Calculations on RbSnInBr4Cl2 (C2) (-1.6% biaxial strain in the (001) plane) with GGA-PBEsol yield a relative permittivity ε<sub>r</sub> (electronic contribution, averaged over directions) of 3.411 and a n<sub>avg</sub> (long-wavelength limit, mean over directions) of 1.847. Calculations on zinc-blende CdS (F-43m) (+2.4% uniaxial strain along [111]) with r²SCAN+D4 yield a relative permittivity ε<sub>r</sub> (electronic contribution, averaged over directions) of 5.518 and a n<sub>avg</sub> (long-wavelength limit, mean over directions) of 2.349. As measured, unstrained CdS (hawleyite, F-43m) has a refractive index of 2.5 (at 589 nm). As measured, unstrained CdS (zincblende, F-43m) has an electronic permittivity of 5.27. Calculations on spinel CdIn2O4 (Fd-3m) (-1% biaxial strain in the (110) plane) with GGA-PBEsol (remark: doubtful) yield a relative permittivity ε<sub>r</sub> (electronic contribution, averaged over directions) of 5.022 and a n<sub>avg</sub> (long-wavelength limit, mean over directions) of 2.241. Calculations on Cs<sub>2</sub>CaBr<sub>2</sub>I<sub>2</sub> (I4/mmm, no. 139) with GGA-PBEsol yield a relative permittivity ε<sub>r</sub> (electronic contribution, averaged over directions) of 3.170, a n<sub>avg</sub> (long-wavelength limit, mean over directions) of 1.780 and a linear birefringence (e-ray index minus o-ray index) of 0.017. Calculations on LiMgH<sub>3</sub> (R3c, no. 161) (under +2.25% shear between [11-20] and [1-100]) with LDA yield a relative permittivity ε<sub>r</sub> (electronic contribution, averaged over directions) of 4.154 and a n<sub>avg</sub> (long-wavelength limit, mean over directions) of 2.038. With BLYP, we obtain for Ga3PO7 (R3m) a relative permittivity ε<sub>r</sub> (electronic contribution, averaged over directions) of 3.320, a n<sub>avg</sub> (long-wavelength limit, mean over directions) of 1.822 and a linear birefringence (e-ray index minus o-ray index) of 0.016. With GGA-PBEsol, we obtain for RbSnInCl6 (P312) a relative permittivity ε<sub>r</sub> (electronic contribution, averaged over directions) of 3.061 and a n<sub>avg</sub> (long-wavelength limit, mean over directions) of 1.750. With r²SCAN, we obtain for RaSnCl<sub>3</sub>F<sub>3</sub> (P1, no. 1) a relative permittivity ε<sub>r</sub> (electronic contribution, averaged over directions) of 2.569 and a n<sub>avg</sub> (long-wavelength limit, mean over directions) of 1.603. Calculations on Sc<sub>4</sub>In<sub>3</sub>N<sub>7</sub> (R-3m, no. 166) with GGA-PBEsol (remark: doubtful) yield a relative permittivity ε<sub>r</sub> (electronic contribution, averaged over directions) of 10.48, an average κ<sub>L</sub> at 300 K of 9.328 W m-1 K-1, a κ<sub>L</sub> perpendicular to c at 300 K of 10.74 W m-1 K-1, a lattice thermal conductivity in the c direction at 300 K of 6.501 W m-1 K-1, an isotropic average of the lattice thermal conductivity tensor at 300 K in the absence of isotopic disorder of 9.334 W m-1 K-1 and a n<sub>avg</sub> (long-wavelength limit, mean over directions) of 3.237. Calculations on GaAsO<sub>3</sub> (R3m, no. 160) with HLE16 yield a relative permittivity ε<sub>r</sub> (electronic contribution, averaged over directions) of 3.444, a n<sub>avg</sub> (long-wavelength limit, mean over directions) of 1.856 and a linear birefringence (e-ray index minus o-ray index) of -0.068. Calculations on InSbF<sub>6</sub> (C2/m, no. 12) (under +1.5% shear between [100] and [010]) with GGA-PBEsol yield a relative permittivity ε<sub>r</sub> (electronic contribution, averaged over directions) of 2.787 and a n<sub>avg</sub> (long-wavelength limit, mean over directions) of 1.669. Calculations on Rb<sub>2</sub>K<sub>3</sub>LiO<sub>2</sub>Te (Pmm2, no. 25) with r²SCAN (remark: doubtful) yield a relative permittivity ε<sub>r</sub> (electronic contribution, averaged over directions) of 3.146 and a n<sub>avg</sub> (long-wavelength limit, mean over directions) of 1.774. Calculations on ordered SnSe<sub>0.5</sub>S<sub>1.5</sub> (R-3m, no. 166) ((0001) biaxial strain, ε = +2.4%) with GGA-PBEsol (remark: doubtful) yield a relative permittivity ε<sub>r</sub> (electronic contribution, averaged over directions) of 7.972 and a n<sub>avg</sub> (long-wavelength limit, mean over directions) of 2.823. With AM05, we obtain for CsTlHfF6 (P312) a relative permittivity ε<sub>r</sub> (electronic contribution, averaged over directions) of 2.169, a n<sub>avg</sub> (long-wavelength limit, mean over directions) of 1.473 and a linear birefringence (e-ray index minus o-ray index) of -0.086. With GGA-PBEsol, we obtain for Al<sub>4</sub>PAsSb<sub>2</sub> (Pmm2, no. 25) (remark: doubtful) a relative permittivity ε<sub>r</sub> (electronic contribution, averaged over directions) of 10.66, an average κ<sub>L</sub> at 300 K of 21.53 W m-1 K-1, an isotropic average of the lattice thermal conductivity tensor at 300 K in the absence of isotopic disorder of 21.74 W m-1 K-1 and a n<sub>avg</sub> (long-wavelength limit, mean over directions) of 3.265. With EV93, we obtain for Sr2CdO3 (I4/mmm) (at 4 GPa) a relative permittivity ε<sub>r</sub> (electronic contribution, averaged over directions) of 4.350 and a n<sub>avg</sub> (long-wavelength limit, mean over directions) of 2.086. Calculations on Na<sub>2</sub>AsPS<sub>4</sub> (P1, no. 1) with LDA (remark: doubtful) yield a relative permittivity ε<sub>r</sub> (electronic contribution, averaged over directions) of 6.635 and a n<sub>avg</sub> (long-wavelength limit, mean over directions) of 2.576. Calculations on MgBe2ZnSeS3 (Cm) with r²SCAN yield a relative permittivity ε<sub>r</sub> (electronic contribution, averaged over directions) of 4.945 and a n<sub>avg</sub> (long-wavelength limit, mean over directions) of 2.224. Calculations on MgPb<sub>2</sub>SnTe<sub>4</sub> (C2/m, no. 12) with GGA-PBEsol (remark: doubtful) yield a relative permittivity ε<sub>r</sub> (electronic contribution, averaged over directions) of 25.70, an average κ<sub>L</sub> at 300 K of 1.312 W m-1 K-1, an isotropic average of the lattice thermal conductivity tensor at 300 K in the absence of isotopic disorder of 1.315 W m-1 K-1 and a n<sub>avg</sub> (long-wavelength limit, mean over directions) of 5.069. Calculations on NaMgBN<sub>2</sub> (I-4m2, no. 119) with GGA-PBEsol yield a relative permittivity ε<sub>r</sub> (electronic contribution, averaged over directions) of 3.100, a n<sub>avg</sub> (long-wavelength limit, mean over directions) of 1.761 and a linear birefringence (e-ray index minus o-ray index) of 0.229. Calculations on BaHfN2O8 (C2/m) with r²SCAN+D3(BJ) yield a relative permittivity ε<sub>r</sub> (electronic contribution, averaged over directions) of 3.219 and a n<sub>avg</sub> (long-wavelength limit, mean over directions) of 1.794. Calculations on KLiSe<sub>6</sub>At<sub>2</sub> (R3, no. 146) with GGA-PBEsol (remark: doubtful) yield a relative permittivity ε<sub>r</sub> (electronic contribution, averaged over directions) of 9.022 and a n<sub>avg</sub> (long-wavelength limit, mean over directions) of 3.004. With r²SCAN+D3(BJ)-ATM, we obtain for Al5P2As3 (I-4m2) (+1% biaxial strain in the (110) plane) a relative permittivity ε<sub>r</sub> (electronic contribution, averaged over directions) of 7.879 and a n<sub>avg</sub> (long-wavelength limit, mean over directions) of 2.807. Calculations on NaCu<sub>2</sub>VSe<sub>4</sub> (P-42m, no. 111) with GGA-PBEsol (remark: doubtful) yield a relative permittivity ε<sub>r</sub> (electronic contribution, averaged over directions) of 5.747 and a n<sub>avg</sub> (long-wavelength limit, mean over directions) of 2.397. With r²SCAN, we obtain for ordered MgTe<sub>0.5</sub>S<sub>0.5</sub> (Cm, no. 8) a relative permittivity ε<sub>r</sub> (electronic contribution, averaged over directions) of 4.517 and a n<sub>avg</sub> (long-wavelength limit, mean over directions) of 2.125. Calculations on Ba<sub>2</sub>La<sub>4</sub>SO<sub>7</sub> (R3m, no. 160) with r²SCAN yield a relative permittivity ε<sub>r</sub> (electronic contribution, averaged over directions) of 3.959, a n<sub>avg</sub> (long-wavelength limit, mean over directions) of 1.990 and a linear birefringence (e-ray index minus o-ray index) of 0.035. Calculations on HfSnO4 (I-4m2) with AM05 yield a relative permittivity ε<sub>r</sub> (electronic contribution, averaged over directions) of 4.000, a n<sub>avg</sub> (long-wavelength limit, mean over directions) of 2.000 and a linear birefringence (e-ray index minus o-ray index) of 0.012. With GGA-PBEsol, we obtain for InGaSe3 (Cc) (remark: doubtful) a relative permittivity ε<sub>r</sub> (electronic contribution, averaged over directions) of 8.467 and a n<sub>avg</sub> (long-wavelength limit, mean over directions) of 2.910. Calculations on Al2BP2As (P3m1) with GGA-PBEsol (remark: doubtful) yield a relative permittivity ε<sub>r</sub> (electronic contribution, averaged over directions) of 9.790 and a n<sub>avg</sub> (long-wavelength limit, mean over directions) of 3.129. With r²SCAN+D3(BJ), we obtain for ZnMoO<sub>4</sub> (P2<sub>1</sub>/c, no. 14) ((001) biaxial strain, ε = -1.5%) a relative permittivity ε<sub>r</sub> (electronic contribution, averaged over directions) of 2.330 and a n<sub>avg</sub> (long-wavelength limit, mean over directions) of 1.526. Calculations on Na<sub>3</sub>TaS<sub>4</sub> (I-42m, no. 121) with GGA-PBEsol yield a relative permittivity ε<sub>r</sub> (electronic contribution, averaged over directions) of 3.481, a n<sub>avg</sub> (long-wavelength limit, mean over directions) of 1.866 and a linear birefringence (e-ray index minus o-ray index) of -0.015. With GGA-PBEsol, we obtain for SrS<sub>3</sub> (Aea2, no. 41) (remark: doubtful) a relative permittivity ε<sub>r</sub> (electronic contribution, averaged over directions) of 5.888 and a n<sub>avg</sub> (long-wavelength limit, mean over directions) of 2.426.